First-principles data

With r2SCAN+rVV10, we obtain for the reaction Si-O + HCl → Si-Cl + H-O of one molecule with one Si-O bond in SiOₓ (amorphous, x = 1.75, cell formula Si40O70) (at one 1.62 Å bond picked as typical, with the attacked Si bonded to 4 O, and the leaving O to 2 Si at an angle of 127° to the bond) (remark: the glass is a bond-switching model; rough, as the saddle's unstable mode wasn't resolved) a ZPE(TS) − ZPE(free gas) − ZPE(empty glass) of 0.09 eV.
Calculations on the reaction Ge-Se + H2O → Ge-OH + H-Se of one molecule with one Ge-Se bond in glassy GeSe2 (at one 2.39 Å bond picked as typical, with the attacked Ge bonded to 4 Se, and the leaving Se to 2 Ge at an angle of 78° to the bond) with r2SCAN+rVV10 (remark: a learned potential made the glass; the highest of 2 saddles) yield a ZPE(TS) − ZPE(free gas) − ZPE(empty glass) of 0.05 eV.
With r2SCAN+rVV10, we obtain for the reaction Hf-O + CH3OH → Hf-OCH3 + H-O of one molecule with one Hf-O bond in glassy HfSiO4 (at one 1.87 Å bond picked for a low product, with the attacked Hf bonded to 6 O, and the leaving O to 2 Hf at an angle of 149° to the bond) (remark: a learned potential made the glass; other bonds change too; the attacked bond doesn't fully break) a ZPE(TS) − ZPE(free gas) − ZPE(empty glass) of 0.02 eV and a ZPE-corrected minus uncorrected reaction energy (both measured from the free gas and the empty glass) of 0.10 eV.
With r2SCAN+rVV10, we obtain for the reaction Al-O + H2 → Al-H + H-O of one molecule with one Al-O bond in glassy Al2SiO5 (at one 1.7 Å bond picked for a low transition state and for a low product, with the attacked Al bonded to 4 O, and the leaving O to 2 Al at an angle of 126° to the bond) (remark: a learned potential made the glass; other bonds change too; the attacked bond doesn't fully break) a ZPE(TS) − ZPE(free gas) − ZPE(empty glass) of 0.06 eV.
With r2SCAN+rVV10, we obtain for the reaction Si-C + CH3OH → Si-OCH3 + H-C of one molecule with one Si-C bond in hydrogenated amorphous silicon carbide (SiC:H) with 42% H (modelled as Si40C44H60) (at one 1.89 Å bond picked as typical, with the attacked Si bonded to 4 C, and the leaving C to 2 H and 2 Si at angles of 105°, 107° and 115° to the bond) (remark: the glass is a bond-switching model; the highest of 2 saddles; rough, as the saddle's unstable mode wasn't resolved; a higher saddle may lie on the way) a ZPE(TS) − ZPE(free gas) − ZPE(empty glass) of 0.05 eV.
With r2SCAN+rVV10, we obtain for the reaction Si-O + H2S → Si-SH + H-O of one molecule with one Si-O bond in OSG network (SiCOH) of composition Si32C16O48H32 whose bridging units are 25% CH2 (at one 1.62 Å bond picked as typical, with the attacked Si bonded to 3 O and 1 C, and the leaving O to 2 Si at an angle of 133° to the bond) (remark: the glass is a bond-switching model; the attacked bond doesn't fully break) a ZPE(TS) − ZPE(free gas) − ZPE(empty glass) of 0.12 eV and a ZPE-corrected minus uncorrected reaction energy (both measured from the free gas and the empty glass) of 0.15 eV.
With r2SCAN+rVV10, we obtain for the etch step COF2(g) → COF (on 1 Ni and 1 O) + F (on 2 Ni), with the surface's Ni-O parted (COF2 breaking its C-F bond) on clean NiO(100) surface (1.38 nm² cell) (remark: no Hubbard U; the saddle covers only a later part of the step; the saddle covers only part of the step; the saddle may be that of another motion) a difference in zero-point vibrational energy between the transition state and the separated reactants of 0.03 eV.
With r2SCAN+rVV10, we obtain for the reaction PH2C(CH3)3(g) → PHC(CH3)3* + H* (dissociative adsorption; PHC(CH3)3 goes to the Si rest atom and H to the Si adatom) at an adatom and the nearest rest atom (bare Si and bare Si) on bare Si(111)-(2×2) surface with adatoms (1.54 nm² cell) a change in the transition-state energy on including ZPE, versus separated reactants of -0.07 eV and a ΔZPE of reaction (separated reactants → product) of 0.01 eV.
Calculations on the reaction Al-O + NH3 → Al-NH2 + H-O of one molecule with one Al-O bond in glassy LaAlO3 (at one 1.79 Å bond picked as typical, with the attacked Al bonded to 4 O, and the leaving O to 2 Al and 1 La at angles of 93° and 126° to the bond) with r2SCAN+rVV10 (remark: a learned potential made the glass; other bonds change too; the attacked bond doesn't fully break; includes a lasting rearrangement of the glass) yield a ZPE(TS) − ZPE(free gas) − ZPE(empty glass) of -0.03 eV and a ZPE-corrected minus uncorrected reaction energy (both measured from the free gas and the empty glass) of 0.05 eV.
With r2SCAN+rVV10, we obtain for the reaction Si-O + HCl → Si-Cl + H-O of one molecule with one Si-O bond in amorphous SiO2 of ordinary density, built by bond switching (at one 1.63 Å bond picked for a low product, with the attacked Si bonded to 4 O, and the leaving O to 2 Si at an angle of 130° to the bond) (remark: the glass is a bond-switching model; rough, as the saddle's unstable mode wasn't resolved) a ZPE(TS) − ZPE(free gas) − ZPE(empty glass) of 0.05 eV.
Calculations on the reaction Zn-O + H2 → Zn-H + H-O of one molecule with one Zn-O bond in glassy ZnSnO3 (at one 1.99 Å bond picked as typical, with the attacked Zn bonded to 4 O, and the leaving O to 4 Zn at angles of 90°, 109° and 113° to the bond) with r2SCAN+rVV10 (remark: a learned potential made the glass; other bonds change too; reducing the cations instead may be far more favourable; a higher saddle may lie on the way) yield a ZPE(TS) − ZPE(free gas) − ZPE(empty glass) of 0.09 eV.
With r2SCAN+rVV10, we obtain for the reaction Si-N + H2S → Si-SH + H-N of one molecule with one Si-N bond in amorphous SiOCN (hydrogen content 11 at.%, cell composition Si40O40N18C10H14) (at one 1.74 Å bond picked as typical, with the attacked Si bonded to 2 O and 2 N, and the leaving N to 3 Si at angles of 107° and 124° to the bond) (remark: the glass is a bond-switching model; rough, as the saddle's unstable mode wasn't resolved) a ZPE(TS) − ZPE(free gas) − ZPE(empty glass) of 0.11 eV.
Calculations on the reaction Si-O + H2 → Si-H + H-O of one molecule with one Si-O bond in amorphous Hf2Si2O5N2 (at one 1.64 Å bond picked for a low transition state, with the attacked Si bonded to 3 O and 1 N, and the leaving O to 1 Si and 2 Hf at angles of 90° and 138° to the bond) with r2SCAN+rVV10 (remark: a learned potential made the glass; other bonds change too; the attacked bond doesn't fully break) yield a ZPE(TS) − ZPE(free gas) − ZPE(empty glass) of 0.07 eV and a ZPE-corrected minus uncorrected reaction energy (both measured from the free gas and the empty glass) of 0.23 eV.
Calculations on the reaction Sr-O + NH3 → Sr-NH2 + H-O of one molecule with one Sr-O bond in glassy SrTiO3 (at one 2.41 Å bond picked for a low transition state, with the attacked Sr bonded to 7 O, and the leaving O to 2 Ti and 1 Sr at angles of 106° and 159° to the bond) with r2SCAN+rVV10 (remark: a learned potential made the glass; other bonds change too; rough, as the saddle's unstable mode wasn't resolved; the attacked bond doesn't fully break) yield a ZPE(TS) − ZPE(free gas) − ZPE(empty glass) of 0.03 eV.
Calculations on the reaction Zn-O + CH3OH → Zn-OCH3 + H-O of one molecule with one Zn-O bond in glassy InGaZnO4 (at one 1.97 Å bond picked for a low transition state, with the attacked Zn bonded to 4 O, and the leaving O to 2 Zn and 2 In at angles of 84°, 113° and 166° to the bond) with r2SCAN+rVV10 (remark: a learned potential made the glass; other bonds change too; the highest of 2 saddles; rough, as the saddle's unstable mode wasn't resolved; a higher saddle may lie on the way) yield a ZPE(TS) − ZPE(free gas) − ZPE(empty glass) of 0.11 eV.